SnPd$_{3}$Mg$_{2}$ (P$\bar{3}$m1, trigonal), (0001) slab, Mg-terminated, with Pd and Mg beneath by r2SCAN → vacuum work function 3.4 eV
Co$_{2}$Pr$_{2}$I (P6$_{3}$/mmc, hexagonal), (0001) slab, terminated by half a plane of I, with Pr beneath by r²SCAN+rVV10 → vacuum work function 3.7 eV
V$_{5}$B$_{6}$ (Cmmm, orthorhombic), (010) slab, V-terminated, with B and B beneath by r2SCAN → vacuum work function 3.8 eV
G-phase Co$_{16}$Hf$_{6}$Si$_{7}$, (110) slab, Hf$_{2}$Co$_{8}$Si$_{3}$-terminated, with 2 Co beneath by r2SCAN → vacuum work function 4.4 eV
Sc$_{4}$SbS$_{3}$ (P6$_{3}$/mmc, hexagonal), (10$\bar{1}$2) slab, Sb-terminated, with half a plane of Sc, ScS, half a plane of Sc, Sc and S beneath by r2SCAN → vacuum work function 3.6 eV
LaRhIn2 (Cmcm), (112) surface, ending in In over Rh by r2SCAN → vacuum work function 3.7 eV
GaIrRuZr (F$\bar{4}$3m, cubic), (111) slab, Ru-terminated, with Ga beneath by r2SCAN → vacuum work function 4.5 eV
PtPS$_{4}$ (P$\bar{1}$, triclinic), (01$\bar{1}$) slab, S-terminated, with S and 2 S beneath by r²SCAN+rVV10 → vacuum work function 6.1 eV
khatyrkite (Al$_{2}$Cu), (101) slab, Al-terminated, with Cu beneath by r2SCAN → vacuum work function 4.6 eV
LiIrSn4 (I4/mcm), (110) surface, ending in 2 Sn over Sn by r2SCAN → vacuum work function 4.4 eV
full-Heusler FeCo$_{2}$Si, (100) slab, FeSi-terminated, with 2 Co beneath by r2SCAN → vacuum work function 4.0 eV
Pt$_{2}$BaSb$_{2}$ (C2/m, monoclinic), (001) slab, terminated by half a plane of Ba, with Pt beneath by r2SCAN → vacuum work function 1.6 eV
In$_{11}$Ni$_{6}$La$_{5}$ (Cmmm, orthorhombic), (100) slab, LaIn$_{5}$-terminated, with Ni beneath by r2SCAN → vacuum work function 3.7 eV
Mg$_{15}$Si (P$\bar{6}$m2, hexagonal), (10$\bar{1}$0) slab, Mg$_{3}$Si-terminated, with 4 Mg beneath by r2SCAN → vacuum work function 3.7 eV
Ti$_{2}$CO (R3m, rhombohedral), (01$\bar{1}$5) slab, O-terminated, with TiC beneath by r2SCAN → vacuum work function 3.4 eV
BiLa$_{2}$ (I4/mmm, tetragonal), (110) slab, terminated by half a plane of La, with LaBi beneath by r²SCAN+rVV10 → vacuum work function 3.1 eV